Relaxed structures from a DFT study of S on Se's site at the I2 stacking fault on (0001) in CdSe (P63mc)

They can include metastable forms, forms that only their symmetry keeps from distorting, and reference structures, such as a clean host or a free molecule. Many lattices were held, and may come from another functional. Learned potentials proposed many of the starting structures, and made any amorphous part.

A periodic cell with the fault and a point defect at one site (96 Cd, 1 S and 95 Se atoms), relaxed in r2SCAN:
192
Lattice="13.0401 -7.5287 0 0 15.0574 0 -2.1733 -1.2548 28.355" pbc="T T T"
Se 0.015 0.005 2.639
Se 4.33 0.005 2.64
Se 2.173 3.743 2.639
Se 6.515 -3.766 2.659
Se 10.864 -3.767 2.658
Se 8.689 -0.002 2.659
Se 6.522 3.762 2.659
Se 10.87 3.762 2.66
Se -0.001 7.521 2.659
Se 4.346 7.52 2.658
Se 8.696 7.527 2.66
Se 2.173 11.286 2.658
Cd 10.877 -6.28 3.528
Cd 4.342 -2.503 3.528
Cd 8.69 -2.513 3.539
Cd 6.508 1.249 3.529
Cd 10.865 1.25 3.536
Cd 0.006 5.007 3.528
Cd 4.339 5.007 3.529
Cd 8.695 5.016 3.54
Cd 2.173 8.776 3.539
Cd 6.519 8.779 3.535
Cd 0.003 12.554 3.529
Cd 2.172 1.251 3.57
Se 10.867 -6.277 6.196
Se 4.343 -2.507 6.195
Se 8.69 -2.511 6.203
Se 2.17 1.254 6.225
Se 6.513 1.252 6.196
Se 10.863 1.253 6.201
Se 0 5.016 6.195
Se 4.34 5.016 6.196
Se 8.689 5.017 6.204
Se 2.17 8.783 6.203
Se 6.517 8.782 6.201
Se -0.003 12.551 6.196
Cd 6.513 -3.765 7.08
Cd 10.866 -3.767 7.079
Cd -0.008 -0.004 7.096
Cd 4.348 -0.003 7.094
Cd 8.688 0.001 7.081
Cd 2.17 3.769 7.095
Cd 6.513 3.761 7.08
Cd 10.866 3.764 7.08
Cd -0.004 7.525 7.08
Cd 4.344 7.525 7.082
Cd 8.692 7.529 7.08
Cd 2.17 11.295 7.079
Se 6.515 -3.761 9.746
Se 10.863 -3.761 9.745
Se 8.689 0.004 9.748
Se 6.516 3.767 9.746
Se 10.864 3.767 9.746
Se -0.004 7.531 9.746
Se 4.343 7.531 9.748
Se 8.69 7.533 9.746
Se 2.17 11.296 9.745
Se -0.005 0.003 9.759
Se 4.345 0.003 9.757
Se 2.171 3.769 9.758
Cd 10.86 -6.268 10.632
Cd 4.342 -2.509 10.631
Cd 8.689 -2.506 10.626
Cd 2.17 1.259 10.633
Cd 6.518 1.26 10.633
Cd 10.863 1.258 10.627
Cd -0.007 5.023 10.63
Cd 4.346 5.023 10.633
Cd 8.69 5.023 10.623
Cd 2.169 8.786 10.626
Cd 6.516 8.787 10.627
Cd -0.003 12.548 10.632
Se 10.864 -6.267 13.295
Se 4.344 -2.504 13.294
Se 8.69 -2.504 13.291
Se 2.172 1.261 13.298
Se 6.519 1.263 13.297
Se 10.866 1.26 13.292
Se -0.003 5.025 13.294
Se 4.347 5.024 13.297
Se 8.692 5.026 13.289
Se 2.17 8.788 13.291
Se 6.518 8.791 13.292
Se -0.001 12.552 13.296
Cd 8.69 -5.012 14.179
Cd 2.172 -1.249 14.177
Cd 6.518 -1.248 14.175
Cd 10.863 -1.249 14.175
Cd -0.002 2.516 14.177
Cd 4.345 2.516 14.183
Cd 8.695 2.518 14.175
Cd 2.172 6.279 14.175
Cd 6.522 6.282 14.175
Cd 10.865 6.28 14.174
Cd -0.001 10.043 14.179
Cd 4.343 10.043 14.175
Se 8.696 -5.015 16.844
Se 10.867 -1.253 16.84
Se 2.174 -1.25 16.841
Se 6.518 -1.249 16.84
Se 0.001 2.514 16.841
Se 4.346 2.514 16.847
Se 8.698 2.516 16.84
Se 2.175 6.276 16.84
Se 6.525 6.28 16.84
Se 10.868 6.279 16.839
Se 0.001 10.045 16.844
Se 4.345 10.044 16.84
Cd 6.521 -3.759 17.722
Cd 10.87 -3.761 17.732
Cd 0.001 0.005 17.726
Cd 4.345 0.003 17.733
Cd 8.694 0.005 17.721
Cd 2.172 3.768 17.733
Cd 6.523 3.77 17.722
Cd 10.869 3.773 17.732
Cd 0.001 7.533 17.722
Cd 4.348 7.533 17.72
Cd 8.698 7.533 17.732
Cd 2.175 11.3 17.732
Se 6.523 -3.762 20.387
Se 10.877 -3.767 20.397
Se 0.004 0.002 20.392
Se 4.344 -0.002 20.398
Se 8.697 0.002 20.386
Se 2.17 3.762 20.398
Se 6.525 3.767 20.387
Se 10.871 3.774 20.397
Se 0.004 7.53 20.387
Se 4.351 7.53 20.386
Se 8.704 7.527 20.397
Se 2.177 11.303 20.397
Cd 8.697 -5.017 21.268
Cd 6.524 -1.253 21.27
Cd 10.87 -1.254 21.268
Cd 2.168 -1.248 21.297
Cd 0.004 2.501 21.297
Cd 4.352 2.512 21.267
Cd 8.698 2.511 21.27
Cd 2.178 6.275 21.269
Cd 6.525 6.276 21.27
Cd 10.88 6.281 21.296
Cd 0.004 10.039 21.267
Cd 4.349 10.039 21.268
Se 8.695 -5.021 23.931
Se 6.522 -1.254 23.935
Se 10.868 -1.26 23.933
Se 4.354 2.509 23.931
Se 8.701 2.506 23.934
Se 2.18 6.268 23.933
Se 6.525 6.274 23.934
Se 0.004 10.032 23.931
Se 4.347 10.035 23.933
Se 2.161 -1.248 23.962
Se 0.004 2.489 23.962
Se 10.887 6.281 23.962
Cd 6.521 -3.766 24.81
Cd 10.869 -3.769 24.814
Cd 4.35 0 24.815
Cd 8.698 -0.003 24.819
Cd 2.18 3.76 24.815
Cd 6.528 3.763 24.811
Cd 10.874 3.761 24.815
Cd 0.004 7.522 24.809
Cd 4.351 7.526 24.819
Cd 8.698 7.528 24.816
Cd 2.175 11.289 24.814
Cd 0.004 -0.003 24.91
Se 6.516 -3.766 27.473
Se 10.882 -3.793 27.478
S 0.003 -0.005 27.481
Se 4.321 -0.005 27.478
Se 8.695 -0.005 27.482
Se 2.162 3.735 27.478
Se 6.528 3.763 27.474
Se 10.883 3.782 27.478
Se 0.002 7.516 27.472
Se 4.349 7.524 27.482
Se 8.723 7.524 27.478
Se 2.161 11.312 27.477
Cd 8.69 -5.021 28.349
Cd 6.505 -1.254 28.35
Cd -2.099 -1.219 28.326
Cd 2.103 -1.218 28.326
Cd 0.002 2.421 28.326
Cd 4.354 2.507 28.35
Cd -2.169 6.251 28.35
Cd 2.173 6.251 28.349
Cd 0.003 10.026 28.349
Cd 4.334 10.044 28.35
Cd 8.709 2.515 28.351
Cd 6.538 6.275 28.351
